Q: What does LDA + Kubo-Greenwood on PBEsol geometries give for nitrogen atoms inserted at random interstitial positions in CoSi [P213] (6.2 per 100 lattice sites, begun with parallel moments, atoms at rest, averaged over directions, two spin channels in parallel) (remark: not checked against measurements; spin mixing could raise it; unreliable and perhaps mostly an artifact, as the method gives even the perfect crystal a sizable resistivity; the host has few or slow carriers, so it may be off severalfold)?
A: The residual resistivity is 397 μΩ cm and the residual resistivity per defect concentration is 64 μΩ cm per % of sites.

Q: What does GGA-PBEsol give for an isolated Co adatom on Rh(111) under 3% biaxial compressive strain (remark: the same calculation in r2SCAN+rVV10 missed its lab check on metal adatoms)?
A: The adsorption energy from the free atom (negative if bound) is -4.245 eV.

Task: estimate the CCSD(T)//ωB97X-D3(BJ) result for dissociative electron attachment to gas-phase WF5(OH) forming OH⁻ and WF5 (remark: not checked against measurements).
Answer: thermochemical threshold energy at 0 K 2.34 eV

Task: estimate the r2SCAN+rVV10 result for the reaction Zn-O + H2S → Zn-SH + H-O of one molecule with one Zn-O bond in amorphous phase of InGaZnO4 (at one 2.06 Å bond picked as typical, with the attacked Zn bonded to 5 O, and the leaving O to 1 Ga, 1 Zn and 2 In at angles of 95°, 104° and 125° to the bond, in the product) (remark: a learned potential made the glass; other bonds change too; the molecule falls apart with no barrier).
Answer: Bader charge of the attacked Zn 1.25 e, Bader charge of the leaving O -1.30 e, Bader charge of the molecule's S -0.55 e and Bader charge of the transferred H 0.59 e

Task: estimate the LAK on r2SCAN geometries result for an O atom (bonded to 1 Ga and 2 Zn at 1.81 to 1.96 Å) in amorphous GaZnO_x (Ga/Zn = 1/5) (defect-free, quenched sample 4) (remark: such values missed their lab check; a learned potential made the glass).
Answer: quadrupole coupling C_Q of ¹⁷O 4.30 MHz

Q: What does LDA give for rock-salt SrO with 4 Mg for Sr in 16 formula units (one quasi-random cell, stress-free, space group P1, pseudocubic axes a ≤ b ≤ c) (remark: not checked against measurements)?
A: The lattice constant a is 4.890 Å, the lattice constant b is 4.896 Å, the lattice constant c is 4.952 Å, the volume per formula unit is 29.64 Å³ and the largest deviation of a cell angle from 90° is 0.5 degrees.

Q: What does RPBE give for Mg_Al at the Al-terminated θ-CuAl2(001)/TiN(001) coincidence interface (one solute atom per 0.72 nm², matched at 1:4 surface cells, rotated by 0°, TiN strained by 0.3% and 0.3%) (remark: the same calculation in r2SCAN missed its lab check; an idealized interface, with no sites tried inside the TiN)?
A: The Rice-Wang change in the work of separation per solute atom (negative if embrittling) (solute on the CuAl2 fracture surface) is -0.24 eV.

Task: estimate the r2SCAN+rVV10 result for (0001)-oriented wurtzite Zn0.67Mg0.33O between short-circuited silicon-terminated CoSi2(111) electrodes (8 cation planes thick, ordered alloy with zigzag chains of the rarer cation, fluorite-type CoSi2 strained to fit the film, single domain, planes counted from the interface that the polarization points away from) (remark: not checked against measurements; an electrode reconstructed; an interface reacted).
Answer: density of states at the Fermi level in cation plane 7 0.00071 per eV per cation and density of states at the Fermi level in cation plane 8 0.0067 per eV per cation